## Sc₆Te₃Se₂S (space group C2/m)
r2SCAN results
states at the Fermi level per eV per atom of its element (Sc 3d): 0.23
states at the Fermi level per eV per atom of its element (Te 5s): 0.001
states at the Fermi level per eV per atom of its element (Te 5p): 0.013
states at the Fermi level per eV per atom of its element (Se 4p): 0.007
states at the Fermi level per eV per atom of its element (S 3p): 0.003

## Fr₆RaCl₈ (space group Fm-3m)
r2SCAN+rVV10 results
energy above hull: 77 meV/atom
density: 4.35 g/cm³
formation energy with spin-orbit coupling: -2.330 eV/atom